According to SevenNet-0 (machine-learned potential), MgTiO3 in C2/m has a lowest optical phonon at the zone centre (negative if imaginary) of 111.5 cm⁻¹.